gas-phase proton-transfer reaction SiH2I2 + CH3OH → SiHI2OCH3 + H2
functional: ωB97M-V//ωB97X-D3(BJ)
reaction enthalpy at 298 K: -102.3 kJ/mol
Gibbs energy of reaction at 100 °C and 1 bar: -86.1 kJ/mol
Gibbs energy of reaction at 200 °C and 1 bar: -81.7 kJ/mol
Gibbs energy of reaction at 300 °C and 1 bar: -77.6 kJ/mol
Gibbs energy of reaction at 400 °C and 1 bar: -73.6 kJ/mol

the gas-phase protolysis MoF6 + HN(CH3)2 → Mo(N(CH3)2)F5 + HF
functional: ωB97M-V//ωB97X-D3(BJ)
remark: this method missed its lab check on transition metals' reaction enthalpies
reaction enthalpy at 298 K: -11.0 kJ/mol
Gibbs energy of reaction at 100 °C and 1 bar: -13.2 kJ/mol
Gibbs energy of reaction at 200 °C and 1 bar: -13.0 kJ/mol
Gibbs energy of reaction at 300 °C and 1 bar: -12.7 kJ/mol
Gibbs energy of reaction at 400 °C and 1 bar: -12.5 kJ/mol

gas-phase reaction TiF4 + SiH4 → TiHF3 + SiH3F
functional: PBE0-D3(BJ)
remark: not checked against measurements
reaction enthalpy at 298 K: 82.8 kJ/mol
reaction entropy at 298 K and 1 bar: 27 J/(mol K)

gas-phase reaction ZnI2 → ZnI + I
functional: rev-vdW-DF2//PBE0-D3(BJ)
reaction enthalpy at 298 K: 289.0 kJ/mol

gas-phase reaction CoBr2 + NH3 → CoBr(NH2) + HBr
functional: ωB97M-V//PBE0-D3(BJ)
remark: not checked against measurements
reaction enthalpy at 298 K: 114.3 kJ/mol
Gibbs energy of reaction at 298 K and 1 bar: 108 kJ/mol
Gibbs energy of reaction at 500 K and 1 bar: 103 kJ/mol
Gibbs energy of reaction at 700 K and 1 bar: 97 kJ/mol

the gas-phase abstraction Pt(CH3)3Cp + H → Pt(CH2)(CH3)2Cp + H2
functional: r²SCAN-D4//ωB97X-D3(BJ)
remark: the same calculation in ωB97M-V missed its lab check on transition metals' reaction enthalpies
reaction enthalpy at 298 K: -33.4 kJ/mol

gas-phase proton-transfer reaction SiHCl3 + N2H4 → SiCl3NHNH2 + H2
functional: r²SCAN-D4//ωB97X-D3(BJ)
reaction enthalpy at 298 K: -69.8 kJ/mol

gas-phase reaction Hf(MeCp)2Me(OMe) → Hf(MeCp)2HMe + HCHO
functional: r²SCAN-D4//PBE0-D3(BJ)
remark: not checked against measurements
reaction enthalpy at 298 K: 243.0 kJ/mol

gas-phase reaction Al(CH3CH(CH2)CH3)2(CH2CHCH2) → Al(CH3CH(CH2)CH3)2 + CH2CHCH2
functional: RPBE//PBE0-D3(BJ)
remark: not checked against measurements
reaction enthalpy at 298 K: 228.8 kJ/mol

the gas-phase abstraction Ru(CH3)Cp(CO)2 + OH → Ru(CH2)Cp(CO)2 + H2O
functional: PBE0-D3(BJ)//ωB97X-D3(BJ)
remark: the same calculation in ωB97M-V missed its lab check on transition metals' reaction enthalpies
reaction enthalpy at 298 K: -75.5 kJ/mol

gas-phase silylation reaction CuI + SiH4 → Cu(SiH3) + HI
functional: PW6B95-D3(BJ)//ωB97X-D3(BJ)
remark: not checked against measurements
reaction enthalpy at 298 K: 102.7 kJ/mol

gas-phase reaction Hf(CH3)2Cp2 + SiF(OH)(OSiH3)2 → Hf(OSiF(OSiH3)2)(CH3)2Cp + CpH, second reactant: a molecular model of a silanol beside a fluoride; surface modeled: silica
functional: ωB97M-V//ωB97X-D3(BJ)
remark: not checked against measurements
reaction enthalpy at 298 K: -14.3 kJ/mol
Gibbs energy of reaction at 100 °C and 1 bar: -14.7 kJ/mol
Gibbs energy of reaction at 200 °C and 1 bar: -13.7 kJ/mol
Gibbs energy of reaction at 300 °C and 1 bar: -12.4 kJ/mol
Gibbs energy of reaction at 400 °C and 1 bar: -10.9 kJ/mol

gas-phase reaction SiH2I2 → SiHI + HI
functional: optB88-vdW//PBE0-D3(BJ)
remark: not checked against measurements
reaction enthalpy at 298 K: 236.3 kJ/mol

gas-phase reaction SiCl(CH3)3 + Si(O)(OSiH3)3 → SiCl(CH2)(CH3)2 + Si(OH)(OSiH3)3, second reactant: a molecular model of a non-bridging oxygen, which is an Si-O radical; surface modeled: silica
functional: PW6B95-D3(BJ)//ωB97X-D3(BJ)
remark: not checked against measurements
reaction enthalpy at 298 K: -76.8 kJ/mol

gas-phase silylation reaction AlH(CH3)2 + SiH4 → Al(SiH3)(CH3)2 + H2
functional: PW6B95-D3(BJ)//ωB97X-D3(BJ)
remark: not checked against measurements
reaction enthalpy at 298 K: 7.5 kJ/mol

the gas-phase silylation SiCl(CH3)3 + SiH4 → CH3Si(CH3)2SiH3 + HCl
functional: PW6B95-D3(BJ)//ωB97X-D3(BJ)
remark: not checked against measurements
reaction enthalpy at 298 K: 117.4 kJ/mol

the gas-phase reaction SiH3N(CH3)2 → SiH3NCH3 + CH3
functional: ωB97M-V//PBE0-D3(BJ)
remark: not checked against measurements
reaction enthalpy at 298 K: 355.2 kJ/mol

gas-phase reaction Al(N(CH3)2)2(CH3O) → Al(N(CH3)2)2 + CH3O
functional: ωB97M-V//PBE0-D3(BJ)
remark: not checked against measurements
reaction enthalpy at 298 K: 483.9 kJ/mol

gas-phase reaction PH2(NEt2) → PH2(NHEt) + C2H4
functional: ωB97M-V//PBE0-D3(BJ)
remark: not checked against measurements
reaction enthalpy at 298 K: 72.6 kJ/mol
Gibbs energy of reaction at 298 K and 1 bar: 24 kJ/mol
Gibbs energy of reaction at 500 K and 1 bar: -11 kJ/mol
Gibbs energy of reaction at 700 K and 1 bar: -44 kJ/mol

gas-phase reaction Ga(NEt2)3 + HF → GaF(NEt2)2 + HNEt2
functional: r²SCAN-D4//PBE0-D3(BJ)
remark: not checked against measurements
reaction enthalpy at 298 K: -68.4 kJ/mol

gas-phase silylation reaction B(CH3)3 + Si2H6 → CH3B(CH3)SiH3 + SiH3CH3
functional: ωB97M-V//ωB97X-D3(BJ)
remark: not checked against measurements
reaction enthalpy at 298 K: 28.4 kJ/mol
Gibbs energy of reaction at 100 °C and 1 bar: 25.9 kJ/mol
Gibbs energy of reaction at 200 °C and 1 bar: 24.9 kJ/mol
Gibbs energy of reaction at 300 °C and 1 bar: 23.8 kJ/mol
Gibbs energy of reaction at 400 °C and 1 bar: 22.7 kJ/mol

gas-phase reaction Y(tBu)3 → YH(tBu)2 + Me2C=CH2
functional: r²SCAN-D4//PBE0-D3(BJ)
remark: not checked against measurements
reaction enthalpy at 298 K: 97.6 kJ/mol

gas-phase reaction InH2Ph → InH + C6H6
functional: r²SCAN-D4//PBE0-D3(BJ)
remark: not checked against measurements
reaction enthalpy at 298 K: -7.1 kJ/mol

exchange reaction Ga(CH3)3(g) + Al(CH3)2Cl(g) → Ga(CH3)2Cl(g) + Al(CH3)3(g)
functional: PBE0-D3(BJ)//ωB97X-D3(BJ)
remark: not checked against measurements
reaction enthalpy at 298 K: 20.9 kJ/mol